First-principles data

| Crystal | Symmetry | System | Method | Remark | Result |
|---|---|---|---|---|---|
| ordered Ge₀.₃₇₅Si₀.₆₂₅ | Cm, monoclinic | at 2 GPa | r²SCAN | - | calculated minimum direct energy gap 0.703 eV |
| FeSi-type RuGe | - | +2% biaxial strain in the (111) plane, other dimensions held | SevenNet-0 (machine-learned potential) | - | elastic strain energy 10.54 meV atom⁻¹; avg. in-plane stress (+ = tension) 5.820 GPa |
| CaGaAl₂As | P3m1, trigonal | -1% uniaxial strain along [0001] | PBE | - | V/N 22.3 Å³/atom |
| CoIrNiAl | Pmmm, orthorhombic | - | PBEsol | - | net magnetization 0.35 μB/atom |
| KBiZr₂O₆ | P4/mmm, tetragonal | - | r²SCAN | - | calculated band-gap energy 2.37 eV |
| Ru₂PbSi | P2₁, monoclinic | - | PBE | - | mean density of states in a window of roughly ±0.2 eV centred on E_F 0.635 states/eV per atom |
| ordered K₀.₅Na₀.₅H₂N | Pm, monoclinic | at 3 GPa | r²SCAN | doubtful | m_h* (harmonic average over directions) 1.238 m₀ |
| ordered In₀.₅Ga₀.₅AlO₃ | Cm, monoclinic | -1.5% biaxial strain in the (010) plane | HSE06@PBE | - | calculated minimum direct energy gap 4.730 eV |
| ordered GaTe₀.₅Se₀.₅ | - | two-dimensional crystal, +1% biaxial strain in its plane | revPBE | doubtful | conduction band minimum below the vacuum level 4.36 eV |
| Nb5P6 | P63/mcm | - | PET-OMat-S (machine-learned potential) | - | ΔH_f -0.65 eV atom⁻¹ |
| In4PAs3 | R3m | +3% biaxial strain in the (0001) plane | PBE+D3(BJ) | - | elastic strain energy 17.56 meV atom⁻¹; avg. in-plane stress (+ = tension) 3.102 GPa |
| CsCl-type CsH | - | +2.25% shear strain between [110] and [001] | PBE | - | low-frequency dielectric constant 18.2 |
| Ba₄Cu₂O₃Se₃ | Cm, monoclinic | - | r²SCAN+D4 | - | V/N 23.4 Å³/atom |
| SrHfO₃ | P4/mbm, tetragonal | - | PBEsol | without LO-TO splitting | highest-frequency Γ mode without LO–TO splitting 796 cm-1 |
| SnFe₃Ge₂ | P6̄m2, hexagonal | spins alternating (0001) planes | PBEsol | - | V/N 15.1 Å³/atom |
| Nb₄BPTe₂ | P3̄m1, trigonal | +1.5% biaxial strain in the (0001) plane | PBEsol | - | mean density of states in a window of roughly ±0.2 eV centred on E_F 0.562 states/eV per atom |
| ordered AlP₀.₅As₀.₂₅Sb₀.₂₅ | R3m, rhombohedral | - | PBEsol+D3 | doubtful: the gap is so narrow that the bands may be inverted | CBM effective mass 0.32 m₀ |
| CuSe | - | two-dimensional crystal, on the lattice of FeSe | PBEsol | without LO-TO splitting | highest-frequency Γ mode without LO–TO splitting 237 cm-1 |
| TaNbCN | P4/mmm, tetragonal | +4.5% uniaxial strain along [001] | PET-OMAD-S (machine-learned potential) | - | V/N 11.1 Å³/atom |
| ordered Si₀.₂₅Ge₀.₇₅C | P4̄3m, cubic | +2% uniaxial strain along [001], other dimensions held | PBEsol | - | m_h* (harmonic average over directions) 0.468 m₀; elastic strain energy 4.620 meV atom⁻¹; applied uniaxial stress (σ > 0 for tension) 6.726 GPa |
| FeMnSSe | R3m | +2.4% biaxial strain in the (10-10) plane, other dimensions held | MACE-MPA-0 (machine-learned potential) | - | elastic strain energy 9.452 meV atom⁻¹; avg. in-plane stress (+ = tension) 3.500 GPa |
| PtIr₇Ge₇Si | Cm, monoclinic | on the lattice of PtNi7Ge7Si | PBEsol | - | ⟨d_NN⟩ 2.373 angstrom; average distance from the Ir site to its 10 nearest neighbors 2.573 angstrom |
| TaCo₂ | Fd3̄m, cubic | - | r²SCAN | doubtful | ΔH_f -0.12 eV atom⁻¹ |
| MgCoO₂ | P4/mmm, tetragonal | - | PBEsol | - | net magnetization 0.39 μB/atom |
| RuCoPtSi₆ | Cmcm, orthorhombic | - | MACE-MPA-0 (machine-learned potential) | - | bulk modulus B_0 149 GPa |
| ScAlO₃ | R3, rhombohedral | -1.5% biaxial strain in the (0001) plane, other dimensions held | rigid-ion Morse (force field) | - | elastic strain energy 8.425 meV atom⁻¹; avg. in-plane stress (+ = tension) -9.225 GPa |
| Y₃ScIn₂N₆ | Pmmm, orthorhombic | +3% biaxial strain in the (001) plane, other dimensions held | PBEsol | doubtful: the gap is so narrow that the bands may be crossed or inverted | calculated band-gap energy 0.10 eV |
| VPtSi | F4̄3m, cubic | - | PBEsol | - | Debye temperature derived from elastic moduli 310.2 K |
| VSnS4 | Cmmm | - | rSCAN | - | net magnetization 0.18 μB/atom |
| CoPtNi | P3m1, trigonal | +0.75% uniaxial strain along [11-20] | SevenNet-l3i5 (machine-learned potential) | - | V/N 13.1 Å³/atom |
| GeSi2O6 | C2 | - | rev-vdW-DF2 | - | CBM effective mass 0.51 m₀ |
| KNO₃-IV | - | +2% biaxial strain in the (001) plane | PET-OMAD-S (machine-learned potential) | - | elastic strain energy 1.056 meV atom⁻¹; avg. in-plane stress (+ = tension) 0.519 GPa |